I transfer from adsorbed SiCl2I2 to the Si/Ti-terminated C54-TiSi2(131) surface (unit cell with a < b < c) to give SiCl2I* and I* / harmonic transition-state theory on RPBE//rev-vdW-DF2 (remark: it probably has a faster way to split) / log₁₀(k_−1/s⁻¹), reverse step, per site with θ = 1 for each reacting adsorbate, T = 300 °C: -0.8 / log10 of the reaction probability per gas-surface collision at 300 °C: 0.0
bare a-Al2O3, reaction aniline → NHPh* + H* (by N-H scission), in-plane cell area 1.11 nm² / HSE06-D3(BJ)//r2SCAN+rVV10 (remark: not checked against measurements; one patch of a glass that a learned potential made) / E(adsorbed products) − E(separated reactants): -1.88 eV
substrate-free ZrO2 film with a thickness of 6 cation layers, cut parallel to the (011) plane of the polar Pca21 crystal, polarization along c, 1 OH⁻ adsorbed on the positive surface and 1 H⁺ on the negative surface per 38 Å² cell / r2SCAN+rVV10 (remark: not checked against measurements) / average Bader charge on the cations of cation plane 1, counting from the surface with positive polarization charge: 2.63 e / average Bader charge on the cations of cation plane 2, counting from the surface with positive polarization charge: 2.66 e / average Bader charge on the cations of cation plane 3, counting from the surface with positive polarization charge: 2.68 e / average Bader charge on the cations of cation plane 4, counting from the surface with positive polarization charge: 2.67 e / average Bader charge on the cations of cation plane 5, counting from the surface with positive polarization charge: 2.69 e / average Bader charge on the cations of cation plane 6, counting from the surface with positive polarization charge: 2.62 e
CH3CH(CH3)OH on ethylbenzene-modified Ru(0001) (1.3 ethylbenzene molecules nm⁻²), 1.59 nm² cell, PhEt: ethylbenzene / r2SCAN+rVV10//rev-vdW-DF2 (remark: the same calculation in rev-vdW-DF2 missed its lab check on clean surfaces) / E_ad (negative = bound): -0.93 eV
Nb_4 cluster supported on a MoS2 monolayer, lowest-energy isomer identified, without surface reaction / HSE06+D3(BJ)//r2SCAN+rVV10 (remark: the same calculation in r2SCAN+rVV10 missed its lab check; rests on an intact structure that is metastable against reacting with the surface) / energy gain per atom on clustering of isolated adatoms (positive if clustering is favourable): 1.61 eV / cohesive energy per atom of the adsorbed cluster, including its bonding to the surface, vs. free atoms (positive = bound): 4.47 eV / energy required to break up into separate 2- and 2-atom clusters on the surface: 2.94 eV
Ti(CH3)(NH2)Cl3(a) → Ti(NH2)Cl3(a) + CH3(a), TiN(100), N/Ti termination / rev-vdW-DF2 (remark: this method missed its lab check) / barrier height from the adsorbed reactant to the transition state: 1.03 eV
diamond cubic Si in Fd-3m, Au_Si-O_i pair, charge 0, spin 1/2, about Cs symmetry, nucleus: Si with 4 Si at 2.35 to 2.36 Å, 2.36 Å from the atom with the most spin, mean of 2 alike / PBEsol on HSE06 geometries (remark: the isotropic part lacks core polarization) / isotropic part of the ²⁹Si hyperfine tensor: -14.2 MHz / axial component b of the ²⁹Si hyperfine tensor (A∥ = a + 2b): -3.79 MHz
SiO2 on Si0.75Ge0.25(001) coherently strained to Si, Si dangling bond (backed by two Si and one Ge, a model of the Pb1 centre) near the interface, 1.0 Å into the Si0.75Ge0.25 from interface 1, total charge 0, reaction: Si• + H2 → Si-H + H / r2SCAN+rVV10 (remark: one path at one site in one model; the same calculation in HSE06 missed its lab check) / barrier for the forward reaction: 1.22 eV / back-reaction barrier, E_b,rev: 0.09 eV / reaction energy: 1.13 eV
adsorbate-free Ta(110) surface, ordered monolayer of the thiol C4H10S (R-SH → RS* + ½ H2, R = butyl), surface density 5.21 molecules per nm², 2 in each cell / BEEF-vdW on rev-vdW-DF2 geometries (remark: not checked against measurements) / SAM formation energy per molecule vs the unfunctionalized surface and gas-phase precursor (negative if exothermic): -2.43 eV / work function Φ of the uncoated substrate: 5.01 eV
dissociation of adsorbed CHNHC into adsorbed CHNC and H on Ir(111) / optB88-vdW//rev-vdW-DF2 (remark: the same calculation in rev-vdW-DF2 missed its lab check) / barrier height from the adsorbed reactant to the transition state: 1.47 eV
bare Mo(110) slab, C atom (in C2H5; bonded to 3 H and C, and to Mo of the surface; one of 2 alike) of the adsorbed product of the step ZnEt* → Zn* + Et* (earlier: ZnEt2 dissociates at its bond to Et), at a coverage of 0.89/nm² / r2SCAN on r2SCAN+rVV10 geometries (remark: the product may have lower forms) / ground-state QTAIM charge of C: -0.04 e / final-state Bader charge of C, including the core-hole charge: -1.12 e / core-hole-induced increase in the adsorbate's Bader electron count (overestimates CT): 0.62 / CLS_max − CLS_min for C 1s over like atoms (initial state): 0.13 eV
otherwise H-passivated (110) surface of Ge, band of the Ge-H stretch of GeH bonded to three Ge (2 modes per cell) at the reacting site after the step SiH3CH3(g) → SiH2CH3* + H* (at two bonded surface atoms (bare Ge and bare Ge)), 1.4 nm² per periodic cell / PBEsol (remark: the product may have lower forms) / intensity-weighted band centre (harmonic): 1975 cm⁻¹
non-crystalline SiO2, one NH3 molecule / rev-vdW-DF2 on r2SCAN+rVV10 geometries (remark: not checked against measurements; a learned potential made the glass) / E(host + gas) − E(host) − E(free gas) at the most stable site (median of 5 cells): -0.74 eV
gas-phase dissociative ionization e⁻ + SnMe(OMe) → Sn(OMe)⁺ + CH3 + 2 e⁻ / PBE0-D3(BJ)//ωB97X-D3(BJ) (remark: not checked against measurements) / thermodynamic threshold (T = 0 K): 8.87 eV
the reaction NO* → N* + O* on Al/Co-terminated CoAl(110) / rev-vdW-DF2 (remark: not checked against measurements) / energy change of the surface reaction, each species adsorbed on its own: -2.22 eV
gas-phase reaction e + BH2(CO) → CO⁺ + BH2 + 2e / r2SCAN-D4//ωB97X-D3(BJ) (remark: not checked against measurements) / thermodynamic threshold (T = 0 K): 16.44 eV
amorphous InGaZnO4 with 6.9×10¹⁴ OH/cm², reaction O-Si(SiCl3)Cl2* + H2O → O-Si(SiCl3)Cl(OH)* + HCl (co-reactant's ligand exchange; following O-H* + Si2Cl6 → O-Si(SiCl3)Cl2* + HCl; the grafted Si is bonded to one O of the surface; SiCl3 = trichlorosilyl), in-plane supercell area 1.16 nm² / ωB97M-V//r2SCAN+rVV10 (remark: r2SCAN+rVV10 missed its lab check on barriers; one patch of a glass that a learned potential made) / activation energy from an intermediate: 0.84 eV / transition-state energy relative to the separated reactants: -0.02 eV / ΔE‡_rev (referenced to an intermediate): 0.62 eV / energetic span of the reaction path, desorption included (largest rise from any state to a later one): 0.88 eV
capture of a free electron by vapor-phase CH2FCH2 with dissociation to CH2F⁻ + CH2, parent molecule: 2-fluoroethyl radical / PBE0-D3(BJ)//ωB97X-D3(BJ) (remark: not checked against measurements) / thermodynamic threshold (T = 0 K): 4.23 eV
rutile SnO2 in P42/mnm, Mg on Sn's site, charge -2, no free-carrier scattering, 1e20 defects/cm³ / r2SCAN + T-matrix and Boltzmann transport (remark: this method missed its lab check on dopants that give free carriers; the defect's scattering is probably a little low) / in-plane (⊥ c) lattice thermal conductivity at 300 K: 33.2 W m⁻¹ K⁻¹ / c-axis lattice thermal conductivity κ_L at 300 K: 45.9 W m⁻¹ K⁻¹
gaseous Ru(N2), name: (dinitrogen)ruthenium / CCSD(T)//ωB97X-D3(BJ) (remark: not checked against measurements) / vertical IP: 7.17 eV / adiabatic ionization potential: 6.94 eV / VEA: 1.04 eV / AEA: 1.16 eV / vertical electron detachment energy of the anion: 1.16 eV
Cr⁻ + I channel of DEA to gaseous CrI / r2SCAN-D4//ωB97X-D3(BJ) (remark: not checked against measurements; includes a large, rough spin-orbit shift) / thermodynamic threshold (T = 0 K): 2.27 eV
P–Cs pair (neutral atoms, isolated), energies in the center-of-mass system, collision at zero impact parameter, lowest state found / scalar-relativistic Hartree-Fock (remark: not checked against measurements) / r_min(E = 1 eV): 2.526 Å / r_min(E = 3 eV): 2.215 Å / r_min(E = 10 eV): 1.775 Å / r_min(E = 30 eV): 1.470 Å / r_min(E = 100 eV): 1.144 Å / r_min(E = 300 eV): 0.838 Å
amorphous In-Ga-Zn oxide (In:Ga:Zn = 3:2:1), O atom (bonded to 2 In, 1 Ga and 1 Zn; 3.63 Å from the defect) at interstitial H (charge -1; as H on metal; nearest metals Ga at 1.8 Å, In at 2.0 Å, Zn at 2.4 Å, In at 2.5 Å and Ga at 2.8 Å) / r²SCAN (remark: not checked against measurements; a learned potential made the glass; usually not the lowest form at this charge; includes a lasting rearrangement of the glass; without the cell's charged background, about 0.2 eV higher per unit of positive charge; with the core hole its sign may differ) / initial-state O 1s binding energy relative to the average for oxygen in the defect-free film: 0.10 eV / ΔE_B(O 1s, initial state) with respect to the same site in the defect-free cell: -0.16 eV
polar orthorhombic (Pca21) ZrO2 with Nd on 12.5% of the cation sites and compensating vacancies on 3.12% of the O sites, stress-free, one quasi-random Zr28Nd4O62 cell / r2SCAN+rVV10 (remark: the polar phase is strongly distorted) / effective CN of Nd: 7.3 / mean interatomic distance from Nd to its bonded neighbors: 2.389 Å / effective CN of Zr: 6.5 / mean interatomic distance from Zr to its bonded neighbors: 2.145 Å / effective CN of O: 3.3 / mean interatomic distance from O to its bonded neighbors: 2.161 Å